Simulation summary

Ag(111) surface carrying 1.2 adsorbed sulfur atoms per nm², with no termination before adsorption, reaction H2S(g) → S(surface) + H2(g), 0.86 nm² supercell | r²SCAN+rVV10 (remark: this method missed its lab check) | cumulative average reaction energy up to this coverage, starting from zero: -0.69 eV
β-Si3N4(0001) with 6.0 NH2 and 6.0 NH per nm², after adsorbing 5.3 HF per nm², reaction HF(g) → HF(surface, split or whole), 1.50 nm² supercell | RPBE//r²SCAN+rVV10 (remark: not checked against measurements) | cumulative average reaction energy up to this coverage, starting from zero: -0.99 eV | mean differential reaction energy over the coverage step from 4.0 per nm² to this coverage: -1.28 eV
initially bare a-HfO2 with 5.0 HBr adsorbed per nm², reaction HBr(g) → HBr(surface, split or whole), 1.20 nm² supercell | rev-vdW-DF2//r²SCAN+rVV10 (remark: not checked against measurements; a rebuilt layer, which a real surface needn't reach; one patch of a glass that a learned potential made) | cumulative average reaction energy up to this coverage, starting from zero: -1.50 eV | mean differential reaction energy over the coverage step from 2.5 per nm² to this coverage: -1.15 eV
initially bare rutile SnO2(110), after adsorbing 3.1 HF per nm², reaction HF(g) → HF(surface, split or whole), 1.29 nm² cell | RPBE//r²SCAN+rVV10 (remark: not checked against measurements; sensitive to the slab's thickness) | cumulative average reaction energy up to this coverage, starting from zero: -1.40 eV | mean differential reaction energy over the coverage step from 2.3 per nm² to this coverage: -1.16 eV
bare ZrO2(001) (monoclinic, rearranged, 11.2 HBr adsorbed per nm²), reaction HBr(g) → HBr(surface, split or whole), 1.07 nm² supercell | HSE06//r²SCAN+rVV10 (remark: not checked against measurements; a rebuilt layer, which a real surface needn't reach) | cumulative average reaction energy up to this coverage, starting from zero: -0.97 eV | mean differential reaction energy over the coverage step from 8.4 per nm² to this coverage: -0.56 eV
initially bare monoclinic WO3(001), after adsorbing 0.9 HBr per nm², reaction HBr(g) → HBr(surface, split or whole), 1.08 nm² cell | r²SCAN+rVV10 (remark: not checked against measurements) | cumulative average reaction energy up to this coverage, starting from zero: -0.79 eV
rearranged form of hydroxylated tetragonal SrTiO3(001), SrO-ended, with OH that bridge two Sr and lattice OH, after replacing 6.6 OH per nm² by F, reaction OH(surface) + 1/2 F2(g) → F(surface) + 1/2 O2(g) + 1/2 H2(g), 1.21 nm² cell | RPBE//r²SCAN+rVV10 (remark: not checked against measurements) | cumulative average reaction energy up to this coverage, starting from zero: -1.08 eV
Cl-passivated Ge(111) slab, one Cl per top Ge atom, with 3.2 Cl per square nanometre adsorbed on it, reaction 1/2 Cl2(g) → Cl(surface), 1.25 nm² supercell | HSE06//r²SCAN+rVV10 (remark: r2SCAN+rVV10 missed its lab check on metals; a rebuilt layer, which a real surface needn't reach) | cumulative average reaction energy up to this coverage, starting from zero: -0.54 eV | mean differential reaction energy over the coverage step from 1.6 per nm² to this coverage: -0.79 eV
Au(111) surface carrying 4.6 adsorbed chlorine atoms per nm², with no termination before adsorption, reaction Cl(g) → Cl(surface), 0.87 nm² supercell | r²SCAN+rVV10 (remark: this method missed its lab check) | cumulative average reaction energy up to this coverage, starting from zero: -2.60 eV
Nb(110) surface carrying 13.0 adsorbed bromine atoms per nm², with no termination before adsorption, reaction 1/2 Br2(g) → Br(surface), 0.92 nm² supercell | r²SCAN+rVV10 (remark: this method missed its lab check; a rebuilt layer, which a real surface needn't reach) | cumulative average reaction energy up to this coverage, starting from zero: -2.45 eV | mean differential reaction energy over the coverage step from 9.8 per nm² to this coverage: -1.24 eV
H-terminated 4H-SiC(000-1) (one H per top C) with 3.1 H per nm² replaced by Br, reaction H(surface) + HBr(g) → Br(surface) + H2(g), 0.98 nm² supercell | HSE06//r²SCAN+rVV10 (remark: r2SCAN+rVV10 missed its lab check on metals; on the hexagonally stacked one of this polytype's two terraces) | cumulative average reaction energy up to this coverage, starting from zero: 0.81 eV | mean differential reaction energy over the coverage step from 1.0 per nm² to this coverage: 0.84 eV
Ir(100) surface carrying 13.6 adsorbed bromine atoms per nm², with no termination before adsorption, reaction 1/2 Br2(g) → Br(surface), 1.18 nm² supercell | rev-vdW-DF2//r²SCAN+rVV10 (remark: r2SCAN+rVV10 missed its lab check; a rebuilt layer, which a real surface needn't reach) | cumulative average reaction energy up to this coverage, starting from zero: -1.16 eV | mean differential reaction energy over the coverage step from 10.2 per nm² to this coverage: -0.28 eV
GaN(10-10) slab, initially bare, with H surface coverage of 8.1 atoms per square nanometre, reaction 1/2 H2(g) → H(surface), 0.99 nm² supercell | RPA@PBEsol//r²SCAN+rVV10 (remark: not checked against measurements) | cumulative average reaction energy up to this coverage, starting from zero: -0.90 eV
AlN(10-10), with one F on each top Al and one H on each top N, after replacing 2.2 N per nm² by 3 F each, reaction N(surface) + 3 HF(g) → 3 F(surface) + NH3(g), 0.93 nm² cell | HSE06//r²SCAN+rVV10 (remark: not checked against measurements; a rebuilt layer, which a real surface needn't reach) | cumulative average reaction energy up to this coverage, starting from zero: -2.55 eV | mean differential reaction energy over the coverage step from 1.1 per nm² to this coverage: -3.13 eV
ZrN(100) slab, initially bare, with Cl surface coverage of 14.3 atoms per square nanometre, reaction HCl(g) → Cl(surface) + 1/2 H2(g), 0.84 nm² supercell | r²SCAN+rVV10 (remark: not checked against measurements; a rebuilt layer, which a real surface needn't reach; its electronic state is in doubt; the slab may be too thin; this coverage is unstable against its neighbours, or a lower structure was missed) | cumulative average reaction energy up to this coverage, starting from zero: -1.51 eV
initially bare CoSi2(111), ending in a Si-Co-Si trilayer, after adsorbing 12.8 S per nm², reaction H2S(g) → S(surface) + H2(g), 1.10 nm² cell | RPBE//r²SCAN+rVV10 (remark: not checked against measurements; a rebuilt layer, which a real surface needn't reach) | cumulative average reaction energy up to this coverage, starting from zero: -0.52 eV
initially bare Si(100), with buckled dimers (p(2×2)), after adsorbing 5.1 I per nm², reaction 1/2 I2(g) → I(surface), 1.18 nm² cell | rev-vdW-DF2//r²SCAN+rVV10 (remark: r2SCAN+rVV10 missed its lab check on metals) | cumulative average reaction energy up to this coverage, starting from zero: -1.81 eV | mean differential reaction energy over the coverage step from 3.4 per nm² to this coverage: -1.70 eV
initially bare Rh(111), after adsorbing 8.0 Cl per nm², reaction 1/2 Cl2(g) → Cl(surface), 0.75 nm² cell | RPBE//r²SCAN+rVV10 (remark: r2SCAN+rVV10 missed its lab check; r2SCAN+rVV10's magnetism here may be an artefact) | cumulative average reaction energy up to this coverage, starting from zero: -1.21 eV | mean differential reaction energy over the coverage step from 5.4 per nm² to this coverage: -0.52 eV
clean hexagonal La2O3(0001) surface after substitution of 1.7 O nm⁻² by 2 Br each, reaction O(surface) + 2 HBr(g) → 2 Br(surface) + H2O(g), 1.20 nm² supercell | RPBE//r²SCAN+rVV10 (remark: not checked against measurements) | cumulative average reaction energy up to this coverage, starting from zero: -1.91 eV | mean differential reaction energy over the coverage step from 0.8 per nm² to this coverage: -1.99 eV
InP(110) slab, initially bare, with Br surface coverage of 12.2 atoms per square nanometre, reaction HBr(g) → Br(surface) + 1/2 H2(g), 1.47 nm² supercell | HSE06//r²SCAN+rVV10 (remark: r2SCAN+rVV10 missed its lab check on metals; a rebuilt layer, which a real surface needn't reach) | cumulative average reaction energy up to this coverage, starting from zero: -0.62 eV
NbN(100) slab, initially bare, with H surface coverage of 5.2 atoms per square nanometre, reaction 1/2 H2(g) → H(surface), 0.78 nm² supercell | RPBE//r²SCAN+rVV10 (remark: not checked against measurements; a rebuilt layer, which a real surface needn't reach) | cumulative average reaction energy up to this coverage, starting from zero: 0.08 eV | mean differential reaction energy over the coverage step from 2.6 per nm² to this coverage: -0.01 eV
Pd(111) surface carrying 15.3 adsorbed bromine atoms per nm², with no termination before adsorption, reaction HBr(g) → Br(surface) + 1/2 H2(g), 0.79 nm² supercell | rev-vdW-DF2//r²SCAN+rVV10 (remark: r2SCAN+rVV10 missed its lab check; a rebuilt layer, which a real surface needn't reach; its electronic state is in doubt; r2SCAN+rVV10's magnetism here may be an artefact) | cumulative average reaction energy up to this coverage, starting from zero: -0.53 eV
GaAs(110) slab, initially bare, with Br surface coverage of 8.9 atoms per square nanometre, reaction Br(g) → Br(surface), 1.35 nm² supercell | r²SCAN+rVV10 (remark: this method missed its lab check on metals; a rebuilt layer, which a real surface needn't reach) | cumulative average reaction energy up to this coverage, starting from zero: -2.69 eV
Ta(110) surface carrying 9.8 adsorbed oxygen atoms per nm², with no termination before adsorption, reaction 1/2 O2(g) → O(surface), 0.92 nm² supercell | r²SCAN+rVV10 (remark: this method missed its lab check) | cumulative average reaction energy up to this coverage, starting from zero: -5.17 eV | mean differential reaction energy over the coverage step from 6.5 per nm² to this coverage: -4.87 eV
(001) face of fluorinated anatase TiO2 (terminal F: 4.7 per nm²) after 2.3 O per nm² were each replaced by 2 F atoms, reaction O(surface) + 2 HF(g) → 2 F(surface) + H2O(g), 1.28 nm² supercell | RPBE//r²SCAN+rVV10 (remark: not checked against measurements; a rebuilt layer, which a real surface needn't reach) | cumulative average reaction energy up to this coverage, starting from zero: -0.76 eV | mean differential reaction energy over the coverage step from 1.6 per nm² to this coverage: -0.72 eV
initially bare Mo(211), after adsorbing 8.3 Br per nm², reaction Br(g) → Br(surface), 0.97 nm² cell | RPBE//r²SCAN+rVV10 (remark: r2SCAN+rVV10 missed its lab check; r2SCAN+rVV10's magnetism here may be an artefact) | cumulative average reaction energy up to this coverage, starting from zero: -3.23 eV
monolayer MoS2, after adsorbing 8.6 H per nm², reaction 1/2 H2(g) → H(surface), 1.40 nm² cell | rev-vdW-DF2//r²SCAN+rVV10 (remark: not checked against measurements; a rebuilt layer, which a real surface needn't reach; its electronic state is in doubt) | cumulative average reaction energy up to this coverage, starting from zero: 0.88 eV | mean differential reaction energy over the coverage step from 5.7 per nm² to this coverage: 0.54 eV
GeO2(110) (rutile, initially clean) + 2.8 HBr(ads) per nm², reaction HBr(g) → HBr(surface, split or whole), 1.07 nm² supercell | r²SCAN+rVV10 (remark: not checked against measurements; sensitive to the slab's thickness) | cumulative average reaction energy up to this coverage, starting from zero: -1.88 eV | mean differential reaction energy over the coverage step from 1.9 per nm² to this coverage: -1.79 eV
diamond(111), with one H on each top C atom, after adsorbing 1.1 O per nm², reaction H2O(g) → O(surface) + H2(g), 0.88 nm² supercell | rev-vdW-DF2//r²SCAN+rVV10 (remark: r2SCAN+rVV10 missed its lab check on metals) | cumulative average reaction energy up to this coverage, starting from zero: 0.80 eV
restructured low-cristobalite SiO2(101) carrying NH2, after exchanging 1.2 NH2 nm⁻² for F, reaction NH2(surface) + 1/2 F2(g) → F(surface) + 1/2 N2(g) + H2(g), 1.63 nm² supercell | RPBE//r²SCAN+rVV10 (remark: not checked against measurements; the surface is metastable, as it has a lower form) | cumulative average reaction energy up to this coverage, starting from zero: -2.86 eV
initially bare α-MoO3(010), after replacing 1.5 O per nm² by S, reaction O(surface) + H2S(g) → S(surface) + H2O(g), 1.29 nm² cell | rev-vdW-DF2//r²SCAN+rVV10 (remark: not checked against measurements; the slab may be too thin) | cumulative average reaction energy up to this coverage, starting from zero: -0.15 eV | mean differential reaction energy over the coverage step from 0.8 per nm² to this coverage: -0.17 eV
initially bare a-Al2O3 with 0.9 HBr adsorbed per nm², reaction HBr(g) → HBr(surface, split or whole), 1.11 nm² supercell | RPBE//r²SCAN+rVV10 (remark: not checked against measurements; a rebuilt layer, which a real surface needn't reach; one patch of a glass that a learned potential made) | cumulative average reaction energy up to this coverage, starting from zero: -2.04 eV